Calculated properties

ωB97X-D3(BJ) gives gaseous BMe3(NH3)⁺ (doublet, cation of: amminetrimethylboron) a maximum C–B–N valence angle of 112 deg.